{"formula": "Cl6 Mg1 Ni2", "sg": "C2/m", "xc": "DFT-LDA", "hole effective mass mh* harmonically averaged over directions [m_0]": 2.417, "largest on-site spin moment [Bohr magnetons]": 1.395}
{"formula": "O4 S3 Te1 Zr4", "sg": "I4mm", "xc": "DFT-LDA", "hole effective mass mh* harmonically averaged over directions [m_0]": 0.527}
{"formula": "CO₂-III", "xc": "PBEsol+D3", "hole effective mass mh* harmonically averaged over directions [m_0]": 2.598}
{"formula": "Ge2 O8 Si1 Ti1", "sg": "Pmmm", "xc": "GGA-PBEsol", "hole effective mass mh* harmonically averaged over directions [m_0]": 1.520, "G_Hill [GPa]": 137.3, "modulus of elasticity (Hill average) [GPa]": 347.9, "polycrystalline Poisson's ratio ν (Hill average)": 0.266, "longitudinal wave speed cL in a polycrystal [km/s]": 9.140}
{"formula": "CsPbCO₃H", "sg": "P6̄m2", "xc": "GLLB-SC", "hole effective mass mh* harmonically averaged over directions [m_0]": 0.303}
{"formula": "K3 O4 Sb1", "sg": "P4̄3n", "case": "-4.5% biaxial strain in the (001) plane", "xc": "SCAN", "remark": "doubtful", "hole effective mass mh* harmonically averaged over directions [m_0]": 4.558}
{"formula": "KAg3CdC6N6", "sg": "P312", "case": "+1.5% biaxial strain in the (0001) plane", "xc": "GGA-PBEsol", "hole effective mass mh* harmonically averaged over directions [m_0]": 0.870, "strain energy per atom [meV atom⁻¹]": 0.094, "mean in-plane stress (negative in compression) [GPa]": 0.160}
{"formula": "Ba1 O3 Zn2", "sg": "Immm", "xc": "HLE16", "hole effective mass mh* harmonically averaged over directions [m_0]": 1.162}
{"formula": "C₉H₃Cl₂NO₂S", "sg": "C2/c", "case": "at 1.5 GPa", "xc": "r²SCAN+D4", "remark": "doubtful", "hole effective mass mh* harmonically averaged over directions [m_0]": 4.378}
{"formula": "In2 O3", "sg": "C2/m", "case": "at 5 GPa", "xc": "SCAN+rVV10", "hole effective mass mh* harmonically averaged over directions [m_0]": 1.202}
{"formula": "BaHfAs2O8", "sg": "P-3m1", "xc": "r2SCAN meta-GGA", "hole effective mass mh* harmonically averaged over directions [m_0]": 1.977, "median optical transition energy E_med [eV]": 10.34}
{"formula": "Si2CN4", "sg": "Aea2", "case": "-4.5% biaxial strain in the (010) plane, other dimensions held", "xc": "GGA-PBEsol", "hole effective mass mh* harmonically averaged over directions [m_0]": 1.739, "strain energy per atom [meV atom⁻¹]": 29.97, "mean in-plane stress (negative in compression) [GPa]": -8.057}
{"formula": "BaSnO3", "sg": "R-3", "case": "at 10 GPa", "xc": "GGA-PBEsol", "remark": "doubtful", "hole effective mass mh* harmonically averaged over directions [m_0]": 1.803}
{"formula": "Cl6 Li1 Na1 Pb2", "sg": "R3", "xc": "MS1", "hole effective mass mh* harmonically averaged over directions [m_0]": 1.690}
{"formula": "B1 Te1", "sg": "Fmm2", "case": "+2.25% shear strain between [010] and [100]", "xc": "TASK", "remark": "doubtful", "hole effective mass mh* harmonically averaged over directions [m_0]": 0.261}
{"formula": "Ge1 Si5", "sg": "P3̄m1", "case": "+2% uniaxial strain along [0001], other dimensions held", "xc": "GFN1-xTB (tight binding)", "hole effective mass mh* harmonically averaged over directions [m_0]": 0.240, "strain energy per atom [meV atom⁻¹]": 4.194, "uniaxial tensile stress (negative in compression) [GPa]": 2.962}
{"formula": "In4 S4 Sn1", "sg": "Pa3̄", "case": "on the lattice of In4SnSe4", "xc": "GGA-PBEsol", "hole effective mass mh* harmonically averaged over directions [m_0]": 0.458}
{"formula": "C₅H₈F₄N₂O", "sg": "C2/c", "case": "-0.75% biaxial strain in the (001) plane", "xc": "r²SCAN+rVV10", "remark": "doubtful", "hole effective mass mh* harmonically averaged over directions [m_0]": 7.302}
{"formula": "C1 S2", "sg": "P4₂/mnm", "case": "at 1 GPa", "xc": "DFT-LDA", "remark": "doubtful", "hole effective mass mh* harmonically averaged over directions [m_0]": 0.739}
{"formula": "O9 Pb3 Sr1 Ta2", "sg": "P3̄m1", "xc": "GGA-PBEsol", "remark": "doubtful", "hole effective mass mh* harmonically averaged over directions [m_0]": 0.621}
{"formula": "3R-CuInO₂", "case": "+4.5% shear strain between [1-100] and [11-20]", "xc": "HSE06 hybrid DFT", "remark": "doubtful", "hole effective mass mh* harmonically averaged over directions [m_0]": 2.108}
{"formula": "MgO", "sg": "Fm-3m", "xc": "rev-vdW-DF2", "hole effective mass mh* harmonically averaged over directions [m_0]": 0.867}
{"formula": "K3 Se1 Ta1 Te3", "sg": "R3m", "xc": "GGA-PBEsol", "hole effective mass mh* harmonically averaged over directions [m_0]": 0.643}
{"formula": "SiC", "sg": "P3m1", "case": "+2% uniaxial strain along [1-100], other dimensions held", "measured": "unstrained SiC (6H, P63mc): hole mass 1 m_e", "xc": "EV93", "hole effective mass mh* harmonically averaged over directions [m_0]": 0.565, "median optical transition energy E_med [eV]": 7.465}